Relaxed structures from a DFT study of interstitial P in Ga7AlAs8 (F-43m)

They can include metastable forms and reference structures, such as a clean host or a free molecule. Learned potentials proposed many of the starting structures, and made any amorphous part.

A periodic cell (Al8As64Ga56P, atomic moments summing to 0.5 μB), relaxed in r2SCAN:
129
Lattice="-11.3396 0 11.3396 0 11.3396 11.3396 -11.3396 11.3396 0" pbc="T T T"
As -1.428 1.411 1.408
As -4.243 4.249 1.416
As -7.074 7.087 1.413
As -9.909 9.928 1.41
Ga -5.661 2.83 2.834
Ga -0.009 2.829 2.826
Ga -8.481 5.659 2.829
Ga -11.294 8.498 2.838
Ga -14.173 11.339 2.845
As -12.667 9.981 4.231
As -9.933 12.753 4.243
As -4.244 1.416 4.26
As -7.072 4.248 4.257
As -1.416 4.25 4.251
As -9.886 7.085 4.255
As -4.25 7.083 4.255
As -7.077 9.924 4.252
Ga -8.497 2.833 5.668
Ga -11.306 5.675 5.663
Al -5.66 5.666 5.672
Ga -8.483 8.511 5.682
Ga -16.98 11.332 5.691
Al -11.301 11.367 5.69
Ga -8.54 14.142 5.674
Ga -14.163 14.173 5.679
Ga -11.338 17.005 5.672
Ga -13.919 8.735 5.866
As -7.085 1.41 7.082
As -9.913 4.248 7.089
As -4.247 4.25 7.09
As -12.687 7.081 7.124
As -7.073 7.081 7.09
As -1.417 7.086 7.086
As -9.899 9.931 7.097
As -4.247 9.924 7.088
As -12.737 12.769 7.103
As -7.082 12.758 7.085
As -9.924 15.589 7.093
As -15.531 10.047 7.225
Ga -5.673 2.836 8.498
Ga -8.501 5.672 8.502
Ga -16.995 8.508 8.497
Ga -11.302 8.517 8.527
Ga -5.663 8.504 8.507
Ga -8.479 11.342 8.516
Ga -11.321 14.18 8.514
Ga -14.166 17.003 8.507
Ga -8.53 17.013 8.529
Ga -14.132 11.424 8.601
As -9.926 1.417 9.916
As -7.092 4.248 9.917
As -12.765 4.258 9.908
As -15.582 7.09 9.922
As -9.927 7.075 9.92
As -4.25 7.078 9.923
As -18.423 9.919 9.917
As -12.731 9.928 9.943
As -7.076 9.916 9.931
As -1.42 9.926 9.917
As -15.613 12.772 9.94
As -9.906 12.753 9.931
As -4.263 12.763 9.913
As -12.746 15.588 9.924
As -7.081 15.595 9.92
As -9.932 18.434 9.932
Ga -8.507 2.829 11.338
Ga -16.998 5.667 11.335
Al -11.349 5.665 11.331
Ga -19.835 8.504 11.335
Ga -14.164 8.507 11.343
Ga -8.534 8.507 11.309
Al -17.012 11.331 11.342
Al -5.661 11.333 11.344
Ga -14.151 14.125 11.299
Ga -8.48 14.168 11.34
Ga -16.994 16.981 11.335
Al -11.318 17 11.332
Ga -14.165 19.832 11.329
Ga -11.315 11.335 11.357
As -9.938 4.243 12.743
As -7.154 7.059 12.691
As -15.558 15.501 12.677
As -12.705 18.443 12.732
As -12.75 7.083 12.755
As -15.586 9.923 12.754
As -9.91 9.92 12.766
As -4.233 9.902 12.763
As -12.74 12.749 12.758
As -7.075 12.747 12.762
As -18.427 12.751 12.751
As -9.902 15.587 12.752
Ga -14.031 16.886 14.031
Ga -5.758 8.508 14.075
Ga -14.171 5.672 14.174
Ga -16.998 8.505 14.173
Ga -11.338 8.503 14.174
Ga -19.837 11.343 14.177
Ga -14.167 11.337 14.173
Ga -8.517 11.359 14.182
Ga -17.01 14.174 14.165
Ga -11.316 14.168 14.169
Ga -19.866 16.985 14.174
P -16.011 17.688 14.849
As -9.925 7.083 15.592
As -12.752 9.922 15.593
As -7.108 9.944 15.589
As -15.587 12.758 15.587
As -9.925 12.761 15.6
As -18.492 15.531 15.598
As -12.715 15.578 15.6
As -16.002 19.29 16.439
Al -17.071 16.989 16.949
Ga -14.172 8.505 17.006
Ga -17.002 11.343 17.01
Al -11.338 11.337 17.008
Ga -14.174 14.18 17.001
Ga -19.84 19.83 17.02
As -9.921 9.922 18.423
As -12.755 12.759 18.417
As -15.592 15.631 18.378
As -18.453 18.393 18.455
Ga -11.339 8.507 19.84
Ga -14.175 11.351 19.84
Ga -17.002 14.2 19.817
Ga -11.345 14.176 19.839
Ga -14.181 17.021 19.828
Ga -19.844 22.675 19.844
Ga -11.34 11.339 22.675
Ga -14.176 14.174 22.664

A periodic cell (Al4As32Ga28P, charge -1), relaxed in r2SCAN with forces of up to 0.18 eV/Å left:
65
Lattice="0 11.3396 0 -11.3396 0 0 0 0 11.3396" pbc="T T T"
Ga -8.548 2.814 0.009
Ga -5.685 5.66 0.006
Ga -2.83 8.585 0.067
As -7.094 1.396 1.375
As -1.394 1.374 1.377
As -4.242 4.234 1.4
As -9.881 4.281 1.386
As -7.097 7.103 1.407
As -1.404 7.081 1.377
As -9.917 9.901 1.391
As -4.248 9.996 1.4
Ga -11.248 2.794 2.707
Ga -5.665 2.806 2.799
Ga -8.491 5.669 2.842
Ga -2.816 5.663 2.819
Ga -11.33 8.471 2.809
Ga -5.671 8.572 2.768
Ga -8.497 11.325 2.811
Ga -2.808 11.311 2.823
As -1.3 4.162 4.076
As -4.279 7.16 4.135
As -4.265 1.331 4.184
As -9.908 1.4 4.215
As -7.067 4.226 4.22
As -7.114 9.905 4.229
As -1.397 9.89 4.235
As -9.94 7.067 4.254
Ga -2.702 2.64 5.455
Al -5.56 5.62 5.546
Ga -8.493 2.824 5.633
Ga -0.044 5.599 5.618
Ga -2.839 8.458 5.625
Al -11.318 11.312 5.632
Ga -5.667 11.287 5.642
Ga -8.534 8.498 5.676
P -3.496 4.651 6.005
As -7.073 1.392 7.048
As -7.062 7.062 6.98
As -1.389 1.363 7.051
As -9.906 4.245 7.051
As -1.459 7.011 7.082
As -9.928 9.928 7.066
As -4.241 9.883 7.059
As -4.806 4.773 7.869
Ga -11.328 2.825 8.446
Ga -0.007 8.462 8.444
Ga -8.453 5.66 8.467
Ga -5.67 8.458 8.465
Ga -8.504 11.33 8.479
Ga -2.817 11.294 8.47
Ga -5.746 2.726 8.613
Ga -2.803 5.76 8.746
As -9.931 1.405 9.893
As -4.217 1.361 9.908
As -1.366 4.209 9.94
As -9.905 7.072 9.871
As -7.081 9.905 9.874
As -1.402 9.885 9.89
As -7.157 4.202 9.99
As -4.257 7.212 10.056
Ga -2.826 2.81 11.329
Al -11.305 5.666 11.313
Ga -8.504 8.492 11.296
Ga -11.334 11.3 11.293
Al -5.674 11.328 11.295

A periodic cell (Al4As32Ga28P, charge -1), relaxed in r2SCAN with forces of up to 0.22 eV/Å left:
65
Lattice="0 11.3396 0 -11.3396 0 0 0 0 11.3396" pbc="T T T"
Ga -0.015 0.007 0.007
Ga -8.502 2.849 0.011
Ga -2.832 2.845 0.017
Ga -2.853 8.497 0.001
Al -5.66 11.334 0.014
Ga -5.723 5.668 0.062
As -7.172 7.221 1.311
As -7.101 1.4 1.422
As -1.429 1.399 1.422
As -10.007 4.242 1.369
As -1.438 7.078 1.417
As -9.944 9.933 1.414
As -4.248 9.911 1.435
As -4.284 4.205 1.464
Ga -8.785 5.862 2.67
Ga -0.031 2.827 2.838
Ga -5.671 8.467 2.844
Ga -0.034 8.511 2.827
Ga -8.511 11.327 2.844
Ga -2.761 11.253 2.849
Ga -5.596 2.635 2.895
Ga -2.86 5.671 2.853
As -6.699 5.241 3.422
As -9.941 1.414 4.243
As -4.125 1.274 4.283
As -1.436 4.24 4.262
As -10.019 7.139 4.277
As -4.193 7.122 4.312
As -7.083 9.912 4.26
As -1.351 9.921 4.271
P -6.558 3.45 4.87
Al -5.701 5.641 5.609
Al -11.318 0.006 5.689
Ga -8.539 2.714 5.749
Ga -2.839 2.822 5.702
Ga -0.039 5.665 5.684
Ga -8.5 8.491 5.667
Ga -2.768 8.517 5.68
Ga -5.662 11.312 5.712
As -1.4 1.413 7.107
As -9.915 4.258 7.069
As -4.24 4.287 7.107
As -7.089 7.051 7.068
As -1.427 7.072 7.131
As -9.916 9.912 7.102
As -4.227 9.89 7.11
As -7.114 1.318 7.19
Ga -2.836 -0.001 8.519
Ga -11.314 2.827 8.508
Ga -5.661 2.825 8.5
Ga -8.508 5.672 8.508
Ga -5.656 8.446 8.501
Ga -0.005 8.497 8.505
Ga -2.827 5.623 8.553
Ga -8.504 11.281 8.562
As -9.912 1.403 9.941
As -4.246 1.417 9.94
As -1.392 4.232 9.926
As -7.089 4.25 9.928
As -9.931 7.093 9.921
As -7.036 9.915 9.908
As -1.421 9.915 9.931
As -4.259 7.043 9.958
Al -0.037 5.68 11.316
Ga -8.537 8.596 11.265

A periodic cell (Al4As32Ga28P, charge -1), relaxed in r2SCAN with forces of up to 0.24 eV/Å left:
65
Lattice="0 11.3396 0 -11.3396 0 0 0 0 11.3396" pbc="T T T"
Ga -5.681 5.693 0.003
Al -0.051 5.7 -0.001
Ga -8.374 3.083 0.116
As -1.432 1.435 1.369
As -9.969 4.322 1.44
As -4.293 4.251 1.421
As -7.116 7.098 1.409
As -1.474 7.082 1.423
As -10.019 9.867 1.427
As -4.305 9.918 1.383
As -7.038 1.453 1.506
Ga -0.016 2.827 2.819
Ga -8.522 5.685 2.836
Ga -2.871 5.666 2.829
Ga -5.7 8.516 2.832
Ga -0.028 8.454 2.848
Ga -8.563 11.335 2.794
Ga -2.841 11.314 2.784
Ga -5.649 2.834 2.902
As -4.281 1.368 4.238
As -1.459 4.239 4.235
As -9.961 7.038 4.245
As -4.297 7.076 4.245
As -7.151 9.906 4.239
As -1.442 9.907 4.241
As -9.973 1.4 4.253
As -7.117 4.252 4.254
Ga -2.925 2.818 5.607
Ga -8.558 8.444 5.633
Ga -8.557 2.837 5.652
Al -5.709 5.659 5.664
Ga -0.055 5.666 5.654
Ga -2.885 8.51 5.651
Ga -5.739 11.317 5.67
Al -0.048 11.332 5.698
As -1.539 1.434 7.01
As -9.934 9.855 7.032
As -7.145 1.434 7.09
As -4.286 4.248 7.061
As -9.947 4.296 7.061
As -7.107 7.078 7.053
As -1.462 7.087 7.067
As -4.308 9.904 7.082
Ga -0.139 2.972 8.393
Ga -5.695 2.837 8.497
Ga -8.541 5.72 8.486
Ga -2.865 5.666 8.483
Ga -5.683 8.439 8.504
Ga -0.05 8.506 8.491
Ga -8.563 11.337 8.473
Ga -2.874 11.328 8.493
P -10.78 0.952 9.071
As -4.31 1.402 9.92
As -7.068 4.339 9.879
As -1.472 4.287 9.929
As -4.274 7.044 9.905
As -9.972 7.089 9.916
As -1.525 9.844 9.935
As -7.097 9.858 9.861
As -9.066 0.986 10.778
Al -5.768 0.001 11.323
Ga -0.061 0.009 11.256
Ga -2.891 2.835 11.32
Ga -8.548 8.512 11.332
Ga -2.909 8.455 11.333

A periodic cell (Al8As64Ga56P, charge +1), relaxed in r2SCAN:
129
Lattice="-11.3396 0 11.3396 0 11.3396 11.3396 -11.3396 11.3396 0" pbc="T T T"
Ga -11.362 11.318 0.057
As -1.442 1.411 1.448
As -4.248 4.272 1.393
As -7.071 7.097 1.393
As -9.932 9.899 1.452
Ga -2.843 5.677 2.842
Ga -5.667 8.502 2.841
Ga -8.509 11.331 2.85
Ga -11.351 14.173 2.849
As -6.997 4.344 4.073
As -4.275 1.436 4.247
As -1.427 4.261 4.258
As -9.905 7.066 4.25
As -4.263 7.083 4.265
As -12.769 9.913 4.264
As -7.083 9.915 4.259
As -9.929 12.754 4.255
Ga -2.838 2.836 5.669
Al -5.67 5.672 5.701
Ga -0.003 5.676 5.673
Ga -8.507 8.505 5.671
Al -11.346 11.336 5.662
Ga -5.666 11.338 5.673
Ga -8.509 14.173 5.665
As -4.249 4.259 7.09
As -12.747 7.05 7.073
As -7.084 7.093 7.091
As -1.418 7.106 7.076
As -15.642 9.946 7.068
As -9.934 9.915 7.076
As -4.236 9.926 7.077
As -12.767 12.749 7.074
As -7.09 12.755 7.079
As -9.928 15.592 7.081
As -7.036 1.375 7.36
As -9.981 4.327 7.376
Ga -2.83 5.693 8.496
Ga -11.344 8.489 8.484
Ga -5.648 8.513 8.497
Ga -14.196 11.341 8.482
Ga -8.505 11.327 8.485
Ga -11.357 14.178 8.487
Ga -8.422 5.733 8.612
Ga -16.953 14.258 8.604
Ga -11.459 2.841 8.683
Ga -19.842 11.225 8.675
As -15.591 7.097 9.906
As -9.947 7.079 9.93
As -4.251 7.091 9.927
As -12.787 9.899 9.881
As -7.088 9.91 9.9
As -1.411 9.931 9.922
As -15.606 12.737 9.928
As -9.938 12.745 9.888
As -4.238 12.754 9.896
As -12.774 15.596 9.902
As -7.087 15.598 9.888
As -9.932 18.444 9.898
As -9.944 1.397 9.998
As -12.837 4.294 10.021
As -7.074 4.268 10.011
As -18.392 9.85 10.019
Ga -14.182 8.503 11.344
Ga -8.495 8.465 11.294
Ga -2.831 8.511 11.335
Ga -11.362 11.32 11.283
Al -5.644 11.321 11.286
Ga -14.215 14.186 11.297
Ga -8.513 14.171 11.279
Al -11.36 17.035 11.29
Al -11.35 5.681 11.383
Al -17.002 11.333 11.381
Ga -19.859 14.163 11.392
Ga -2.867 14.153 11.366
Ga -16.983 17.034 11.39
Ga -8.532 19.817 11.365
As -9.956 9.839 12.652
As -4.255 9.924 12.746
As -12.838 12.725 12.658
As -7.068 12.749 12.667
As -9.932 15.612 12.672
As -12.757 18.426 12.746
As -9.933 4.259 12.784
As -12.766 7.106 12.781
As -7.09 7.099 12.772
As -15.578 9.918 12.781
As -18.423 12.749 12.783
As -15.576 15.592 12.776
Ga -8.467 11.216 13.952
Ga -11.457 14.211 13.963
Ga -5.629 14.149 14.075
Ga -8.533 17.053 14.075
Ga -11.354 8.526 14.196
Ga -5.662 8.515 14.177
Ga -14.158 11.328 14.195
Ga -17.006 14.176 14.186
Ga -19.845 17.015 14.187
Ga -14.156 17.014 14.182
Ga -11.359 19.824 14.193
Ga -14.195 22.662 14.19
As -10.09 12.578 15.125
As -9.932 7.095 15.594
As -7.126 9.932 15.561
As -12.703 9.982 15.641
As -15.588 12.751 15.595
As -18.429 15.592 15.594
As -12.739 15.553 15.574
As -15.597 18.42 15.586
Ga -8.575 14.095 16.095
Ga -14.156 8.527 16.987
Ga -8.514 8.505 17.012
Ga -5.736 11.379 16.97
Al -11.224 11.458 17.034
Ga -14.179 14.168 17.013
Al -17.013 17.008 17.002
Ga -11.307 16.959 16.984
Ga -14.192 19.836 17.007
P -9.142 13.57 18.18
As -9.887 9.95 18.437
As -12.732 12.799 18.437
As -15.592 15.597 18.415
As -18.424 18.429 18.413
Ga -11.338 8.53 19.823
Ga -14.151 11.345 19.824
Ga -17.002 14.171 19.827
Ga -19.853 17.022 19.827
Ga -14.187 17.003 19.844
Ga -17.022 19.84 19.841
Ga -17.014 17.011 22.646

A periodic cell (Al4As32Ga28P, charge +1), relaxed in r2SCAN with forces of up to 0.21 eV/Å left:
65
Lattice="0 11.3396 0 -11.3396 0 0 0 0 11.3396" pbc="T T T"
Al -5.731 0.008 0.003
Ga -8.518 2.844 0.001
Al -11.336 5.683 0.011
Ga -8.511 8.505 -0.001
Ga -2.844 2.852 0.062
As -7.134 1.413 1.426
As -1.407 1.412 1.393
As -9.932 4.26 1.417
As -4.287 4.264 1.405
As -7.078 7.104 1.423
As -1.45 7.081 1.401
As -9.965 9.913 1.436
As -4.281 9.936 1.38
Ga -2.929 0.089 2.745
Ga -8.566 0.016 2.841
Ga -11.329 2.811 2.82
Ga -5.719 2.862 2.808
Ga -2.837 5.619 2.787
Ga -8.504 5.672 2.818
Ga -0.02 8.417 2.842
Ga -5.677 8.559 2.825
As -1.428 10.086 4.117
As -4.274 1.489 4.218
As -7.126 4.242 4.249
As -1.418 4.221 4.216
As -4.33 6.97 4.182
As -7.119 9.94 4.236
As -9.948 1.423 4.285
As -9.92 7.058 4.269
Ga -5.778 0.141 5.564
Ga -11.208 5.473 5.619
Al -0.054 0.047 5.705
Ga -8.499 2.809 5.668
Ga -2.843 2.866 5.673
Al -5.728 5.616 5.685
Ga -2.684 7.714 5.682
Ga -8.516 8.517 5.667
P -2.264 9.81 6.323
As -7.125 1.429 7.104
As -1.426 1.516 7.125
As -9.831 4.2 7.121
As -4.289 4.232 7.094
As -7.081 7.11 7.066
As -9.957 9.922 7.059
As -4.375 10.27 7.135
As -1.215 6.687 7.206
Ga -0.045 8.496 8.448
Ga -11.326 2.874 8.543
Ga -5.714 2.851 8.523
Ga -8.503 5.723 8.519
Ga -5.629 8.517 8.455
Ga -8.544 11.329 8.496
Ga -2.872 0.212 8.633
Ga -2.865 5.535 8.588
As -9.931 1.409 9.936
As -7.113 4.285 9.93
As -9.949 7.117 9.927
As -4.234 7.093 9.891
As -7.091 9.928 9.889
As -1.466 9.936 9.872
As -4.324 1.514 10.032
As -1.41 4.22 10.005
Ga -5.675 5.698 11.319
Ga -2.841 8.522 11.321
Ga -0.02 11.306 11.314

A periodic cell (Al8As64Ga56P, charge +1), relaxed in r2SCAN:
129
Lattice="-11.3396 0 11.3396 0 11.3396 11.3396 -11.3396 11.3396 0" pbc="T T T"
Ga -5.671 5.674 0.005
As -1.419 1.391 1.396
As -4.274 4.229 1.416
As -7.074 7.091 1.434
As -9.931 9.919 1.394
Ga -2.813 5.579 2.798
Ga -8.504 5.668 2.837
As -4.262 1.387 4.243
As -7.099 4.229 4.24
As -1.407 4.174 4.233
As -4.322 6.943 4.174
As -9.921 7.096 4.24
As -12.756 9.918 4.247
As -7.099 9.939 4.24
As -9.914 12.736 4.246
Ga -11.221 16.808 5.633
Ga -8.499 2.848 5.677
Al -5.698 5.587 5.682
Ga -11.337 5.687 5.664
Ga -2.719 7.657 5.746
Ga -8.507 8.508 5.662
Al -11.334 11.325 5.66
Ga -14.174 14.118 5.668
As -7.107 1.394 7.078
As -4.263 4.184 7.087
As -9.904 4.289 7.082
As -12.759 7.094 7.083
As -7.065 7.087 7.052
As -15.599 9.913 7.084
As -9.918 9.918 7.083
As -4.329 10.22 7.113
As -12.75 12.724 7.089
As -7.091 12.775 7.102
As -9.844 15.494 7.114
As -1.223 6.665 7.262
Ga -11.324 2.908 8.521
Ga -14.18 5.685 8.505
Ga -8.486 5.693 8.502
Ga -11.337 8.502 8.499
Ga -5.618 8.479 8.452
Ga -0.032 8.491 8.469
Ga -14.185 11.326 8.504
Ga -8.495 11.32 8.498
Ga -17.035 14.133 8.507
Ga -11.328 14.119 8.514
Ga -8.512 17.017 8.513
Ga -14.199 16.816 8.606
As -9.935 1.425 9.903
As -12.764 4.288 9.938
As -7.088 4.252 9.908
As -15.608 7.092 9.92
As -9.915 7.098 9.921
As -4.215 7.073 9.893
As -18.456 9.917 9.906
As -12.759 9.914 9.92
As -7.044 9.913 9.892
As -1.452 9.929 9.881
As -15.6 12.741 9.923
As -9.905 12.721 9.939
As -7.105 15.606 9.939
As -9.935 18.433 9.923
As -4.296 12.844 10.004
As -12.725 15.502 9.99
Ga -8.513 2.836 11.324
Al -11.332 5.684 11.339
Ga -5.675 5.684 11.311
Ga -14.184 8.503 11.329
Ga -8.498 8.512 11.334
Ga -2.829 8.509 11.333
Al -17.047 11.34 11.31
Ga -11.346 11.319 11.346
Al -11.335 17.007 11.342
Ga -8.504 19.833 11.338
Ga -14.158 2.865 11.366
Al -5.676 11.338 11.351
Ga -14.192 14.146 11.355
Ga -8.509 14.168 11.35
As -9.93 4.249 12.744
As -7.088 7.088 12.746
As -15.613 9.936 12.722
As -4.258 9.912 12.746
As -18.43 12.769 12.74
As -12.739 12.78 12.741
As -15.592 15.618 12.73
As -12.753 18.43 12.742
As -12.787 7.068 12.754
As -9.946 9.908 12.792
As -7.109 12.732 12.76
As -9.919 15.599 12.756
Ga -19.855 11.344 14.138
Ga -14.278 11.465 14.069
Ga -22.66 14.127 14.14
Ga -17.039 14.234 14.134
Ga -8.519 5.672 14.155
Ga -11.379 8.446 14.193
Ga -5.671 8.501 14.169
Ga -17.008 8.552 14.167
Ga -8.526 11.343 14.2
Ga -5.685 14.142 14.174
Ga -11.331 14.193 14.184
Ga -14.18 17.029 14.161
Ga -11.344 19.85 14.163
Ga -14.176 22.66 14.163
As -12.735 10.186 15.435
As -9.938 7.06 15.615
As -7.1 9.908 15.587
As -9.908 12.797 15.607
As -15.61 12.855 15.563
As -18.442 15.614 15.585
As -12.756 15.621 15.578
As -15.599 18.429 15.589
Ga -17.081 11.466 16.913
Ga -8.515 8.504 17.014
Al -11.344 11.437 17.037
Ga -19.813 14.141 16.986
Ga -14.178 14.242 17.017
Al -17.024 17.026 17.002
Ga -14.178 19.845 17.001
Ga -17.022 22.66 17.006
P -13.562 9.772 17.582
As -9.964 9.919 18.394
As -15.615 15.624 18.433
As -18.442 18.426 18.426
As -12.757 12.863 18.453
Ga -8.539 11.323 19.825
Ga -17.026 19.847 19.838
Ga -14.181 11.522 19.948
Ga -17.021 14.211 19.855
Ga -11.347 11.325 22.643

A periodic cell (Al4As32Ga28P, atomic moments summing to 0.5 μB), relaxed in r2SCAN with forces of up to 0.11 eV/Å left:
65
Lattice="0 11.3396 0 -11.3396 0 0 0 0 11.3396" pbc="T T T"
Ga -8.464 8.513 0
Ga -11.306 0.099 0.076
As -7.096 1.41 1.379
As -1.444 1.45 1.409
As -9.937 4.246 1.37
As -4.258 4.245 1.37
As -7.096 7.076 1.385
As -1.42 7.097 1.368
As -9.903 9.934 1.4
As -4.256 9.915 1.381
Ga -8.505 0.007 2.819
Ga -5.67 2.823 2.783
Ga 0 2.807 2.78
Ga -8.511 5.658 2.781
Ga -2.837 5.666 2.773
Ga -11.338 8.505 2.783
Ga -5.719 8.511 2.762
Ga -2.844 11.327 2.812
As -4.358 7.059 4.127
As -9.944 1.396 4.227
As -4.271 1.404 4.217
As -7.105 4.229 4.194
As -1.41 4.207 4.151
As -9.899 7.102 4.194
As -7.094 9.927 4.213
As -1.414 9.893 4.227
Ga -11.23 5.573 5.535
Ga -2.937 8.465 5.511
Ga -5.698 0 5.645
Ga -8.514 2.823 5.623
Ga -2.839 2.825 5.607
Al -5.7 5.639 5.616
Ga -8.488 8.505 5.632
Al -0.014 11.32 5.656
P -1.837 6.433 6.372
As -7.11 1.415 7.043
As -1.422 1.417 7.045
As -4.349 4.155 7.033
As -7.072 7.089 7.038
As -4.263 9.929 7.023
As -9.89 4.252 7.064
As -9.862 9.961 7.052
As -1.8 8.005 7.99
Ga -11.331 2.827 8.45
Ga -2.92 5.56 8.433
Ga -8.483 0.023 8.486
Ga -5.711 2.78 8.489
Ga -8.458 5.675 8.468
Ga -5.668 8.511 8.461
Ga -2.81 11.332 8.48
Ga -11.044 8.684 8.727
As -9.917 1.43 9.897
As -4.261 1.392 9.884
As -7.087 4.24 9.895
As -1.405 4.257 9.85
As -4.281 7.062 9.894
As -7.079 9.929 9.893
As -9.824 7.047 9.971
As -1.355 10.068 10.028
Ga -8.503 2.84 11.309
Ga -2.847 2.841 11.274
Ga -5.683 5.663 11.314
Al -0.015 5.672 11.303
Ga -2.825 8.524 11.284
Al -5.666 11.334 11.317

A periodic cell (Al4As32Ga28P, atomic moments summing to 0.5 μB), relaxed in r2SCAN with forces of up to 0.20 eV/Å left:
65
Lattice="0 11.3396 0 -11.3396 0 0 0 0 11.3396" pbc="T T T"
Ga -8.476 2.846 0.007
Ga -2.864 2.836 0.043
Al -11.33 5.693 0.014
Ga -5.665 5.682 0.007
Ga -8.499 8.524 0.017
Ga -2.817 8.513 0.008
As -7.046 1.421 1.401
As -1.405 1.442 1.428
As -9.9 4.264 1.412
As -4.261 4.273 1.421
As -7.082 7.097 1.426
As -1.411 7.098 1.432
As -9.927 9.905 1.386
As -4.236 9.929 1.419
Ga -8.442 11.246 2.726
Ga -2.808 0.002 2.83
Ga -11.286 2.833 2.845
Ga -5.624 2.831 2.821
Ga -8.493 5.666 2.84
Ga -2.841 5.672 2.83
Ga -11.337 8.512 2.85
Ga -5.643 8.497 2.833
As -9.849 1.275 4.107
As -7.011 4.271 4.216
As -1.4 4.29 4.243
As -7.052 9.916 4.239
As -4.215 1.425 4.253
As -9.901 7.091 4.272
As -4.242 7.093 4.251
As -1.406 9.941 4.265
Ga -8.214 2.6 5.482
Al -11.306 0.03 5.66
Ga -2.799 2.848 5.672
Al -5.637 5.677 5.675
Ga -0.082 5.806 5.699
Ga -8.483 8.524 5.67
Ga -2.883 8.565 5.658
Ga -5.615 11.322 5.656
As -10.33 3.28 6.182
As -6.976 1.361 7.114
As -1.432 1.399 7.12
As -4.22 4.268 7.085
As -7.049 7.109 7.073
As -1.502 7.2 7.095
As -9.907 9.938 7.082
As -4.261 9.931 7.097
P -10.36 4.953 7.737
Ga -8.489 0.006 8.495
Ga -5.603 2.842 8.507
Ga -2.834 5.7 8.515
Ga -11.326 8.528 8.513
Ga -5.665 8.523 8.515
Ga -2.845 11.334 8.515
Ga -0.068 2.859 8.617
Ga -8.387 5.761 8.592
As -9.892 1.445 9.919
As -4.235 1.414 9.943
As -7.042 4.242 9.923
As -4.255 7.106 9.936
As -7.081 9.933 9.931
As -1.411 9.939 9.93
As -1.491 4.278 10.009
As -9.905 7.139 9.968
Ga -11.337 0.028 11.335
Al -5.65 11.337 11.334

A periodic cell (Al4As32Ga28P, atomic moments summing to 0.5 μB), relaxed in r2SCAN with forces of up to 0.31 eV/Å left:
65
Lattice="0 11.3396 0 -11.3396 0 0 0 0 11.3396" pbc="T T T"
Ga -8.519 8.525 0.006
Ga -0.028 11.322 0.009
Ga -5.649 5.679 0.057
As -7.122 1.413 1.399
As -1.436 1.417 1.407
As -4.28 4.222 1.402
As -9.947 4.253 1.393
As -7.112 7.091 1.421
As -1.454 7.085 1.397
As -9.95 9.904 1.408
As -4.279 9.921 1.4
Ga -2.866 0.003 2.812
Ga -5.72 2.825 2.829
Ga -0.028 2.851 2.827
Ga -8.55 5.673 2.821
Ga -2.926 5.678 2.766
Ga -5.69 8.506 2.825
Ga -0.041 8.506 2.812
Ga -8.542 11.318 2.792
As -9.95 1.368 4.202
As -4.292 1.404 4.231
As -7.13 4.269 4.249
As -1.526 4.285 4.15
As -9.947 7.117 4.234
As -4.294 7.079 4.238
As -7.107 9.926 4.214
As -1.45 9.923 4.229
Ga -8.464 2.73 5.599
Ga -2.864 2.836 5.626
Ga -0.174 5.822 5.57
Ga -8.522 8.535 5.645
Ga -2.866 8.506 5.639
Ga -5.659 11.279 5.649
Al -5.699 5.666 5.668
Al -0.039 11.332 5.653
P -10.801 3.785 6.275
As -7.039 1.348 7.054
As -1.527 1.342 7.069
As -4.275 4.251 7.066
As -7.079 7.144 7.056
As -1.473 7.145 7.106
As -9.941 9.939 7.065
As -4.27 9.887 7.067
As -9.116 3.809 7.848
Ga -8.52 0.005 8.49
Ga -5.688 2.84 8.496
Ga -0.122 2.771 8.489
Ga -2.884 5.681 8.488
Ga -5.68 8.521 8.504
Ga -0.027 8.562 8.496
Ga -2.91 11.309 8.503
Ga -8.401 5.905 8.655
As -9.97 1.386 9.931
As -4.289 1.409 9.919
As -1.44 4.274 9.888
As -4.283 7.093 9.927
As -7.109 9.927 9.913
As -1.458 9.94 9.92
As -7.024 4.293 9.982
As -9.984 7.157 9.958
Al -5.702 0.001 11.337
Ga -8.517 2.844 11.311
Ga -2.845 2.825 11.31
Al -0.028 5.668 11.332
Ga -2.855 8.51 11.326

A periodic cell (Al4As32Ga28P, atomic moments summing to 0.5 μB), relaxed in r2SCAN with forces of up to 0.13 eV/Å left:
65
Lattice="0 11.3396 0 -11.3396 0 0 0 0 11.3396" pbc="T T T"
Ga -11.263 0.023 0.017
Al -5.626 0.008 0.008
Ga -2.817 2.851 0.015
Ga -5.629 5.655 0.033
Ga -8.459 8.535 0.001
As -2.241 6.287 0.937
P -0.642 7.857 0.977
As -7.08 1.426 1.382
As -1.374 1.43 1.415
As -9.915 4.316 1.419
As -7.046 7.104 1.421
As -4.194 9.936 1.439
As -4.357 4.113 1.494
As -9.791 10.015 1.456
Ga -2.778 0.024 2.846
Ga -8.428 0.062 2.848
Ga -11.302 2.855 2.824
Ga -8.465 5.692 2.838
Ga -5.626 8.51 2.837
Ga -5.732 2.753 2.877
Ga -3.01 5.497 3.034
Ga -11.18 8.657 2.971
As -7.035 9.95 4.248
As -9.888 1.439 4.25
As -4.234 1.405 4.268
As -1.365 4.244 4.297
As -7.072 4.255 4.265
As -9.867 7.097 4.289
As -4.255 7.113 4.321
As -1.391 9.958 4.298
Al -11.296 0.021 5.674
Ga -8.488 2.846 5.678
Ga -2.82 2.838 5.674
Ga -11.296 5.685 5.699
Al -5.651 5.66 5.691
Ga -8.451 8.528 5.666
Ga -2.788 8.511 5.7
Ga -5.625 11.329 5.694
As -1.376 1.437 7.049
As -7.051 1.428 7.082
As -9.885 4.256 7.101
As -4.219 4.258 7.098
As -7.05 7.102 7.055
As -1.37 7.101 7.113
As -4.213 9.922 7.112
As -9.862 9.954 7.075
Ga -8.451 0.015 8.513
Ga -2.803 0.058 8.468
Ga -11.32 2.82 8.485
Ga -5.635 2.835 8.511
Ga -8.431 5.677 8.469
Ga -2.789 5.667 8.515
Ga -11.26 8.523 8.493
Ga -5.668 8.499 8.487
As -9.878 1.44 9.911
As -4.216 1.424 9.927
As -1.353 4.234 9.904
As -7.043 4.268 9.916
As -9.821 7.091 9.87
As -4.25 7.099 9.899
As -7.033 9.937 9.922
As -1.342 10.008 9.852
Ga -2.82 8.636 11.226
Ga -8.493 2.884 11.337
Al -11.277 5.738 11.274
